First-principles data

r2SCAN with HSE06's shift run on melt-quenched amorphous Y33.2Sc6.8O60 (remark: a learned potential made the glass) finished: theoretical Tauc gap = 5.26 eV, refractive index at 633 nm = 2.006
r2SCAN with HSE06's shift run on melt-quenched amorphous In15.5Si10.3Al5.5Sn5.5O63.2 (remark: a learned potential made the glass) finished: theoretical Tauc gap = 3.26 eV, refractive index at 633 nm = 1.860
r2SCAN with HSE06's shift run on melt-quenched amorphous SiTeSe (atomic ratio Si:Te:Se = 24:26:50) (remark: a learned potential made the glass; this method failed a lab check: Tauc gap, between like materials) finished: theoretical Tauc gap = 1.27 eV
r2SCAN with HSE06's shift run on amorphous Si50Y40Li10 oxide (remark: a learned potential made the glass) finished: theoretical Tauc gap = 6.37 eV, refractive index at 633 nm = 1.705